Simulation summary

Compound, Case, Functional, Remark, Core-level Cl 2p3/2 binding-energy shift (relative to Cl bonded to Hf in gaseous HfCp2Cl2) [eV]
non-crystalline Al2O3 carrying 7.2 OH per nm² of surface, "Cl atom (bonded to Hf; accepting 3 H bonds from O) of intact adsorbed HfCp2Cl2, adsorbate coverage of 0.90 per nm²", HSE06 ΔSCF on r2SCAN+rVV10 geometries, "not checked against measurements; one small patch, and a learned potential made the glass; the surface is metastable, as it has a lower form", -0.79